Computed values

1. AlH3Cl* → AlH2Cl* + H* on θ-CuAl2(101) (Al/Cu-terminated): rev-vdW-DF2 Al-H bond length in the transition state (breaking bond) 1.81 Å, ν‡ (magnitude of the imaginary frequency, fixed slab) 78 cm⁻¹, q_ads(TS), net Bader charge -0.72 e, change in forward activation energy on including zero-point energy -0.02 eV
2. decomposition of AlH(CH3)2* to Al(CH3)2* + H* over Al/Ni-terminated NiAl(110) in the presence of coadsorbed CH3 (5.3 nm⁻²), supercell area of 0.94 nm²: rev-vdW-DF2 Al-H bond length in the transition state (breaking bond) 3.03 Å, ν‡ (magnitude of the imaginary frequency, fixed slab) 290 cm⁻¹, q_ads(TS), net Bader charge 0.00 e, change in forward activation energy on including zero-point energy -0.04 eV
3. decomposition of AlH(CH3)2* to Al(CH3)2* + H* over aluminum-terminated Al3Ti(110) with preadsorbed chlorine (10.0 atoms/nm²), supercell area of 1.4 nm²: rev-vdW-DF2 (remark: the layer has a lower arrangement that the search missed; the barrier may be far too high, as the path may not begin at the reactant's lowest pose; the saddle has no imaginary mode on a rigid slab; the surface itself rearranges; may include a further rebuilding of the surface) Al-H bond length in the transition state (breaking bond) 2.02 Å, q_ads(TS), net Bader charge 0.05 e, change in forward activation energy on including zero-point energy -0.01 eV
4. *AlH3Cl + *NiCl → *AlH2Cl + *NiHCl on Al-terminated Ni2Al3(10-11): rev-vdW-DF2 Al-H bond length in the transition state (breaking bond) 2.63 Å, hydrogen-nickel distance in the activated complex (bond being formed) 1.69 Å, ν‡ (magnitude of the imaginary frequency, fixed slab) 74 cm⁻¹, change in forward activation energy on including zero-point energy -0.08 eV